Formula	Symmetry	Case	Method	Result
monoclinic RbLuGeSe₃	P2₁/m	-	r²SCAN+rVV10 shifted to the HSE06 gap	calculated absorption edge offset above Eg 0.13 eV; E_onset (direct absorption, α = 10/μm) 2.22 eV; direct absorption coefficient at 589 nm 2.9 per μm; photovoltaic efficiency limit of a 0.5 μm film from direct optical transitions 26.0 %
monoclinic Sr₂AgZnN	P2₁/m	-	r2SCAN	color coordinate L* 64; a* coordinate in CIELAB color space -1; b* value 0.00; chroma C* 1
BaPdZn6	P4/mmm	-	r2SCAN	avg. Bader vol. (Ba) 26.5 Å^3; avg. Bader vol. (Pd) 20.9 Å^3; avg. Bader vol. (Zn) 18.6 Å^3
Li2Zn(CO3)2	R-3	-	r2SCAN	in-plane electron effective mass m*ab 0.80 m_0; electron effective mass along the c axis 0.92 m_0
IrPdB	Fdd2	-	r2SCAN	average partial charge on iridium by Bader partitioning -0.32 e; average partial charge on palladium by Bader partitioning 0.05 e; average partial charge on boron by Bader partitioning 0.27 e
monoclinic IrO(PO₄)	C2/c	Mössbauer hyperfine parameters of 193Ir	r2SCAN	Ir isomer shift relative to Ir metal -0.53 mm/s
Rb3VTe2S2	Fmm2	-	r²SCAN+rVV10	effective mass of holes in the b direction 0.56 m_0; m*h,∥c 1.1 m_0; mh* (∥ a) 11 m_0
Sr4Fe3O10	P-1	-	r²SCAN+U	heat of formation -2.27 eV per atom
tetragonal LiSrPdAs₂	I4̄m2	-	r2SCAN	EFG asymmetry (As) 0.80; modulus of the arsenic nuclear quadrupole coupling e²Qq/h 149 MHz; highest ν_NQR(As) 82.1 MHz
orthorhombic Sc₆Rh₂Sn	Immm	Mössbauer hyperfine parameters of 119Sn	r2SCAN	mean IS (vs. CaSnO₃ or SnO₂) 1.69 mm/s
tetragonal Ti₃Ru₂Zn	P4/mmm	-	r2SCAN	avg. Bader vol. (Ti) 9.9 Å^3; avg. Bader vol. (Ru) 20.4 Å^3; avg. Bader vol. (Zn) 17.6 Å^3
hexagonal Ca₅Rh₃	P6₃/mcm	-	r2SCAN	ρλ product along the least favorable axis 73.5 ×10⁻¹⁶ Ω m²